Calculated properties

Formula & Case & Method & Remark & Result \\
\hline
α-cristobalite SiO2(101) with 4.9 single silanols per nm² & band of the wag of CH2 bonded to two C (mixed with the twist of CH2 bonded to two C; 4 modes per cell) at the reacting site after the step O-H* + Ir(EtCp)(cod) → O-Ir(cod)* + EtCpH (cod = 1,5-cyclooctadiene), 1.6 nm² cell & DFT (PBEsol) & not checked against measurements; another conformer than in r2SCAN+rVV10; the product may have lower forms & absolute IR intensity A per cell (E-field perpendicular to the surface) 0.3 km/mol \\
otherwise H-terminated Si(110) & band of the symmetric Ga-Cl stretch of Cl bonded to Ga (mixed with the Si-Ga stretch of Ga bonded to two Cl and Si; motion of the slab's own bonds; one mode per cell) at the reacting site after the step GaCl3(g) → GaCl2* + Cl* (at two bonded surface atoms (bare Si and bare Si)), 1.3 nm² surface cell & r2SCAN+rVV10 & not checked against measurements; the product may have lower forms; less sure, as it couples to atoms that were held & absolute IR intensity A per cell (E-field perpendicular to the surface) 13 km/mol \\
bare Si0.5Ge0.5(001)-2×1 & band of the bend of SiH bonded to two Ge and Si (2 modes per cell) at the reacting site after the step Si2H6(g) → Si2H5* + H* (at the two atoms of one dimer (bare Si and bare Si)), 2.5 nm² surface cell & rev-vdW-DF2 & not checked against measurements; the product may have lower forms & absolute IR intensity A per cell (E-field perpendicular to the surface) 0.2 km/mol \\
pristine MgO(100) & band of the rock of CH3 bonded to N (the highest in wavenumber of 3 such; one mode per cell) at the reacting site after the step SiMe3(NMe2) → SiMe3* + NMe2*, 1.4 nm² surface cell & HSE06-D3(BJ) & not checked against measurements; the product may have lower forms & absolute IR intensity A per cell (E-field perpendicular to the surface) 5.6 km/mol \\
zinc-blende ZnS(110) with 1 ML of H2S (one per surface Zn), one-third dissociated into SH and H & band of the S-H stretch of hydrogen-bonded SH2 bonded to Zn (the higher in wavenumber of 2 such; one mode per cell) at the reacting site before the step S-H* + HfCl4 → S-HfCl3* + HCl, 1.2 nm² surface cell & DFT (PBEsol) & not checked against measurements & absolute IR intensity A per cell (E-field perpendicular to the surface) 41 km/mol \\
β-phase Si3N4 (0001) surface with areal densities of 6.0 NH2/nm² and 6.0 NH/nm² & band of the symmetric N-H stretch of weakly hydrogen-bonded NH2 bonded to Hf and Si (2 modes per cell) at the reacting site after the step N-H* + N-HfCl3* → (N)2HfCl2* + HCl (earlier: HfCl4 binds at N-H and loses Cl as HCl), 1.5 nm² surface cell & DFT (PBEsol) & not checked against measurements; another conformer than in r2SCAN+rVV10; the product may have lower forms & absolute IR intensity A per cell (E-field perpendicular to the surface) 17 km/mol \\
pristine AlN(10-10) & band of the symmetric N-C stretch of CH3 bonded to N (the lower in wavenumber of 2 such; one mode per cell) at the reacting site after the step Hf(NMe2)4 → Hf(NMe2)3* + NMe2*, 0.9 nm² surface cell & DFT (PBEsol) & not checked against measurements; the product may have lower forms; rough, from few k-points & absolute IR intensity A per cell (E ∥ surface, both directions summed) 18 km/mol \\
pristine Ru(0001) slab & band of the W-C stretch of C bonded to O and W (2 modes per cell) at the reacting site after the step W(CO)6 → W(CO)5* + CO*, 1.0 nm² surface cell & DFT (PBEsol) & not checked against measurements; the product may have lower forms & absolute IR intensity A per cell (E-field perpendicular to the surface) 4.7 km/mol \\
bare ZnO(10-10) in the wurtzite structure & band of the Zn-O stretch of O bonded to Hf and three Zn (mixed with the motion of the slab's own bonds; one mode per cell) at the reacting site after the step HfCl4 → HfCl3* + Cl*, 1.3 nm² surface cell & rev-vdW-DF2 & not checked against measurements; the product may have lower forms; less sure, as it couples to atoms that were held & absolute IR intensity A per cell (E-field perpendicular to the surface) 0.1 km/mol \\
HfO2(-111) (monoclinic, hydroxylated, terminal OH 2.3/nm², bridging OH 2.3/nm²) & band of the Hf-O stretch of OH bonded to Hf (one mode per cell) at the reacting site before the step O-H* + Si2Cl6 → O-Si(SiCl3)Cl2* + HCl (SiCl3 = trichlorosilyl), 1.3 nm² surface cell & rev-vdW-DF2 & not checked against measurements; less sure, as it couples to atoms that were held & absolute IR intensity A per cell (E-field perpendicular to the surface) 25 km/mol \\
2×1-reconstructed (100) face of germanium with each row consisting of identically oriented OH–Ge–Ge–H dimers & band of the rock of CH3 bonded to Si (mixed with the antisymmetric Si-C stretch of CH3 bonded to Si; the 2nd highest in wavenumber of 3 such; 2 modes per cell) at the reacting site after the step O-H* + SiMe3(NMe2) → O-SiMe3* + HNMe2, 1.3 nm² surface cell & DFT (PBEsol) & not checked against measurements; the product may have lower forms & absolute IR intensity A per cell (E-field perpendicular to the surface) 1.7 km/mol \\
W(110) with O occupying threefold hollows at half-monolayer coverage, (2×1) & band of the torsion of CH3 bonded to N (mixed with the W-N stretch of N bonded to two C and two W; one mode per cell) at the reacting site after the step SiMe3(NMe2) → SiMe3* + NMe2*, 1.1 nm² surface cell & DFT (PBEsol) & not checked against measurements; the product may have lower forms; less sure, as it couples to atoms that were held & absolute IR intensity A per cell (E-field perpendicular to the surface) 0.8 km/mol \\
pristine Cu(111) slab & band of the S-C stretch of CH2 bonded to C and S (one mode per cell) at the reacting site after the step EtSH → SEt* + H* (EtSH dissociates at a bond to H), 0.9 nm² surface cell & r2SCAN+rVV10 & not checked against measurements; the product may have lower forms & absolute IR intensity A per cell (E-field perpendicular to the surface) 0.7 km/mol \\
amorphous Al2O3 with 7.2 OH per nm² & band of the O-H stretch of hydrogen-bonded OH bonded to three Al (one mode per cell) at the reacting site before the step O-H* + HfCl4 → O-HfCl3* + HCl, 1.1 nm² cell & r2SCAN+rVV10 & not checked against measurements; one small patch, and a learned potential made the glass; other bonds also changed, which the equation doesn't show & absolute IR intensity A per cell (E-field perpendicular to the surface) 4.1 km/mol \\
amorphous InGaZnO4 surface carrying 6.9 × 10¹⁴ OH/cm² & band of the bend of OH bonded to two Zn (mixed with the bend of OH bonded to Ga; bend of OH bonded to Al and In; the higher in wavenumber of 2 such; one mode per cell) at the reacting site before the step O-H* + O-AlCl2* → (O)2AlCl* + HCl (earlier: AlCl3 monomer binds at O-H and loses Cl as HCl), 1.2 nm² surface cell & DFT (PBEsol) & not checked against measurements; one small patch, and a learned potential made the glass; other bonds also changed, which the equation doesn't show & absolute IR intensity A per cell (E-field perpendicular to the surface) 5.8 km/mol \\
pristine Mo(110) slab & band of the antisymmetric deformation of CH3 bonded to Al and Mo (the higher in wavenumber of 2 such; one mode per cell) at the reacting site after the step AlHMe2 → AlMe2* + H*, 1.1 nm² surface cell & r2SCAN+rVV10 & not checked against measurements; the product may have lower forms & absolute IR intensity A per cell (E-field perpendicular to the surface) 2.1 km/mol \\
hydroxylated hexagonal La2O3(0001) surface with 10.0 OH/nm² & band of the Hf-O stretch of OH bonded to Hf and two La (mixed with the skeletal bend at La bonded to eight O; one mode per cell) at the reacting site before the step O-HfCl3* + H2O → O-HfCl2(OH)* + HCl (earlier: HfCl4 binds at O-H and loses Cl as HCl), 1.2 nm² surface cell & r2SCAN+rVV10 & not checked against measurements; one of several forms of this termination & absolute IR intensity A per cell (E-field perpendicular to the surface) 2.0 km/mol \\
pristine Al(111) slab & band of the C-C stretch of CH2 bonded to C and Ru (mixed with the C-C stretch of CH3 bonded to C; one mode per cell) at the reacting site after the step Ru(dmbd)(CO)3 → Ru(dmbd)(CO)2* + CO* (dmbd = 2,3-dimethylbutadiene), 1.1 nm² surface cell & rev-vdW-DF2 & not checked against measurements; the product may have lower forms & absolute IR intensity A per cell (E-field perpendicular to the surface) 0.0 km/mol \\
pristine Rh(111) slab & band of the umbrella of CH3 bonded to In (2 modes per cell) at the reacting site after the step InMe3 → InMe2* + Me*, 1.0 nm² surface cell & DFT (PBEsol) & not checked against measurements; the product may have lower forms & absolute IR intensity A per cell (E-field perpendicular to the surface) 11 km/mol \\
pristine GaAs(110) & band of the rock of CH3 bonded to Si (mixed with the antisymmetric Si-C stretch of CH3 bonded to Si; the 2nd highest in wavenumber of 3 such; 2 modes per cell) at the reacting site after the step SiMe3(NMe2) → SiMe3* + NMe2*, 1.4 nm² surface cell & DFT (PBEsol) & not checked against measurements; the product may have lower forms; rough, from few k-points & absolute IR intensity A per cell (E ∥ surface, both directions summed) 24 km/mol \\
hydroxylated monoclinic ZrO2(001) (bridging OH density 7.5 nm⁻²) & band of the O-H stretch of hydrogen-bonded OH bonded to two Zr (the higher in wavenumber of 2 such; 2 modes per cell) at the reacting site after the step O-H* + SiMe3(NMe2) → O-SiMe3* + HNMe2, 1.1 nm² surface cell & rev-vdW-DF2 & not checked against measurements; the product may have lower forms & absolute IR intensity A per cell (E-field perpendicular to the surface) 1.4 km/mol \\